Calculated properties

formula & space group & case & method & result \\
\hline
InGaO$_3$ & R$\bar{3}$, #148 & +1% uniaxial deformation along [1$\bar{1}$00] & PET-OMat-S (machine-learned potential) & ΔE vs. the undeformed cell 0.727 meV/atom; uniaxial stress (tension positive) 2.012 GPa \\
RuNiI$_6$ & - & nanosheet & DFT (PBE) & net spin moment 0.0 μ_B/atom \\
Ge2Y2Te5 & P-3m1 & +1.5% biaxial strain in the (0001) plane & HSE06@PBE & calculated direct band gap 1.265 eV \\
SnTiS2Se2 & P3m1 & on the lattice of SnNbS2Se2 & optB88-vdW & mean density of states in a window of roughly ±0.2 eV centred on E$_F$ 0.425 states/eV per atom \\